Task: estimate the r2SCAN+rVV10 result for isolated Cr atom on a suspended pristine 1T-HfSe₂ monolayer (transition state for permeation through the layer).
Answer: perpendicular distance from the mid-plane of the sheet 0.20 Å, net Bader charge of Cr 0.73 e, shortest Cr–Se distance d_min 2.42 Å, shortest Cr–Hf distance d_min 2.59 Å and energy penalty for distorting the sheet 2.84 eV

Task: estimate the transition-state theory on r2SCAN+rVV10 result for the reaction HfCp2Cl2 → C10H9Cl2Hf* + H* (by C-H scission; HfCp2Cl2 = dichlorobis(cyclopentadienyl)hafnium) on bare Pt(111) (1.07 nm² cell, gas at 10 Pa) (remark: this method missed its lab check on sticking probabilities; a lower path may exist; a lower, reacted state exists; assumes that the H is carried off; its electronic state is in doubt; with estimated vibrations).
Answer: base-10 logarithm of the per-site net rate in s⁻¹ at 150 °C, assuming no competing reactions 4.1, base-10 logarithm of the per-site net rate in s⁻¹ at 250 °C, assuming no competing reactions 4.1, base-10 logarithm of the per-site net rate in s⁻¹ at 350 °C, assuming no competing reactions 4.0 and base-10 logarithm of the per-site net rate in s⁻¹ at 450 °C, assuming no competing reactions 4.0

Task: estimate the LDA on r2SCAN+rVV10 geometries result for w-BeO with a 180° domain wall on (314̄0) (IDB*-type boundary kinked every 3½ cells, advancing by displacement of its kinks, biaxially strained by -4% in the plane normal to the polar axis) (remark: not checked against measurements).
Answer: domain wall energy density 332.6 mJ/m² and domain-wall motion barrier per unit wall area 199.7 mJ/m²

Task: estimate the HSE06 hybrid DFT result for substitutional defect Mo_W in an unsupported 2H-WSe₂ sheet one monolayer thick (remark: not checked against measurements).
Answer: formation energy in the neutral charge state with bulk bcc Mo and bcc W as references -0.38 eV

Task: estimate the r2SCAN+rVV10 result for a rearranged form of bare monoclinic HfO2(001), after replacing 8.5 O per nm² by 2 F each (1.05 nm² cell) (remark: a rebuilt layer, which a real surface needn't reach).
Answer: E_VBM − E_vac for the upper half of the slab -9.65 eV and CBM of the slab's upper half vs. vacuum -4.49 eV

Q: What does RPBE on rescaled r2SCAN geometries give for an unsupported 0.73-nm-thick nanosheet with (111) faces, made of W in Im3̄m (8 monolayers) (remark: functionals differ widely on its moments)?
A: The maximum atomic magnetic moment is 0.13 μB, the min. on-site moment μ_min (negative if antiparallel to μ_max) is 0.00 μB and the net total of the atom-resolved magnetic moments (8-atom cell) is 0.48 μB.

Q: What does r2SCAN on HSE06 geometries give for a N-for-O substitution (N_O) in MgO in Fm3̄m (charge +1, spin 1, about D3d symmetry, nucleus: Mg with 5 O at 2.01 to 2.10 Å and 1 N at 2.22 Å, 2.22 Å from the atom with the most spin, mean of 6 alike)?
A: The magnesium-25 quadrupole coupling constant eQV_zz/h is 1.24 MHz and the atomic spin population (Voronoi partitioning) is 0.008 electrons.

Task: estimate the RPBE//r2SCAN+rVV10 result for the reaction Zn* + 2 HCl(g) + 2 N2H4(g) → Zn vacancy holding 2 H + ZnCl2(N2H4)2(g) at a top Zn atom (originally bonded to 3 O) on clean (101̄0)-oriented slab of wurtzite ZnO (1.34 nm² slab cell) (remark: not checked against measurements; the last uptake includes an O atom's return to its site).
Answer: net reaction energy per atom removed -2.84 eV

Q: What does PBEsol on rescaled r2SCAN geometries (VASP) give for selenium occupying the silicon site at a fault with the (4,1) stacking sequence on the (0001) plane of CSi in P6₃mc (4H polytype, Zhdanov notation read towards the Si face, charge state 0) (remark: not checked against measurements; a lower structure may be missing)?
A: The segregation energy E_seg from a cubic site in the bulk to the site nearest the stacking-fault plane (negative values indicate attraction) is 0.141 eV and the ΔE_seg (most stable site near the fault vs. bulk cubic site, < 0 if bound) is 0.001 eV.

Task: estimate the PBE0-D3(BJ) result for gaseous Ir(EtCp)(chd) (chd: 1,3-cyclohexadiene).
Answer: permanent dipole moment 1.10 D, ε_HOMO -5.66 eV, calculated frontier orbital energy gap 5.46 eV, zero-point vibrational energy (ZPVE) 699.5 kJ/mol, absolute entropy at 298 K (standard state) 473 J/(mol K) and harmonic frequency of the strongest IR band 3030 cm⁻¹

Task: estimate the rev-vdW-DF2//r2SCAN+rVV10 result for the reaction [C4H9S]* + Hf(NMe2)4 → NMe2* + [C4H9S]Hf(NMe2)3 (Hf(NMe2)4 = tetrakis(dimethylamido)hafnium) at a full inhibitor layer of butanethiol (bound by BuSH → C4H9S* + ½ H2; 5.9 per nm²), less one molecule per cell, on bare Mo(110) (1.54 nm² cell) (remark: not checked against measurements; from a constrained structure, not a true saddle).
Answer: ETS relative to the separated reactants 5.11 eV and transition-state energy relative to the adsorbed state 5.62 eV

Q: What does dielectric-dependent r2SCAN hybrid on r2SCAN geometries give for Si_In at the In core of the 30° Shockley partial dislocation in InP in F4̄3m (Burgers vector 1/6⟨112⟩, line along ⟨110⟩, glide plane (111), core structure: glide set, with its core atoms paired along the line, one defect per 16.7 Å of line) (remark: the same calculation in r2SCAN missed its lab check in Si; includes the potential of a charged line, which depends on the cell)?
A: The segregation energy to the dislocation for charge state +1, sign chosen so that positive means attraction is 0.74 eV.

Task: estimate the ωB97M-V without VV10//ωB97X-D3(BJ) result for gaseous ZnEt2(AsH3) (name: (arsine)diethylzinc).
Answer: permanent dipole moment 1.32 D

Q: What does ωB97M-V/C-PCM//B3LYP-D4 with no outer waters give for the aqueous-phase complex formation equilibrium [Au(H₂O)₄]³⁺ + C₃H₃N₂⁻ ⇄ [Au(C₃H₄N₂)(OH)(H₂O)₂]²⁺ + H₂O (ligand, in any protonation state: pyrazole) (remark: the same calculation in ωB97M-V/SMD missed its lab check)?
A: The binding constant expressed as log10 K at 25 °C is 68.2.

Task: estimate the LAK result for V_O in an Mo(110)/m-HfO₂(010)/Mo(110) stack with 5.6 extra O atoms per nm² (1.9 Å from the terminating plane of the electrode at interface 1, local bonding 2 Hf + 1 Mo, density per area 9.4×10¹³ cm⁻²) (remark: one site in one model).
Answer: number of electrons donated to the metal gate by the defect, Bader partitioning 0.84

Task: estimate the RPBE-D3(0) on r2SCAN+rVV10 geometries result for atomic xenon (one atom) on a free-standing pristine two-layer sheet of hexagonal SiO₂ (remark: r2SCAN+rVV10 missed its lab check on the few such cases measured).
Answer: physisorption energy E_phys (negative if exothermic) -0.163 eV and ΔE (in-pore well, vs. free gas) 1.25 eV